Formula & Space group & System & Functional & Remark & Result \\
\hline
Sc2Bi2Sb2Te9 & Cm & - & PET-MAD-S 1.6+D3(BJ) (machine-learned potential) & - & lowest optical phonon frequency at Γ (imaginary shown as negative) 37.30 cm-1 \\
Co2GeSi & Pmma & - & DFT (PBEsol) & - & V/N 12 Å³/atom \\
FeCoSi & Pnma & at 2.5 GPa & DFT (PBEsol) & doubtful: the cells may be in different spin or electronic states, so their differences needn't come from the stated change & relative volume change -2.342 % \\
Mg2Fe2Ge2N & C2/m & ε_biax = +1.5% in the (010) plane & DFT (PBEsol) & - & electronic DOS in a window of about ±0.2 eV centered on the Fermi energy 0.543 states/eV per atom \\
CrPd2Ag & P4/mmm & at 4 GPa & DFT (r2SCAN) & - & magnetic moment per atom 0.9 Bohr magnetons per atom \\
HfSnPt2Se8 & P2/m & - & rev-vdW-DF2 & - & V/N 23 Å³/atom \\
Li3MgCr2Pd18 & I4mm & - & SevenNet-0 (machine-learned potential) & not the ground state; without LO-TO splitting & highest Γ-point phonon frequency 325 cm-1 \\
Hg8SeTe7 & Fmm2 & - & Stillinger-Weber (force field) & - & lowest optical phonon frequency at Γ (imaginary shown as negative) 38.27 cm-1 \\
Au2CdSiS3Te & Cm & - & hybrid DFT (HSE06) & - & density 6.441 g/cm3; mean nearest-neighbour distance 2.301 Å; lattice parameter a 8.448 Å; b 7.958 Å; c lattice constant 7.135 Å; conventional unit cell angle β 125.4 deg \\
InAl5N6 & P3m1 & ε_biax = -3% in the (0001) plane & GW (G0W0 from PBE) & - & calculated energy band gap 2.4 eV \\
Ba3Sc2Cu2O5S2 & I4/mmm & ε_biax = -1% in the (110) plane & DFT (r2SCAN) & - & V/N 16 Å³/atom \\
Fe3SnGe & R-3m & parallel spin alignment & DFT (PBEsol) & - & magnetic moment per atom 1.1 Bohr magnetons per atom \\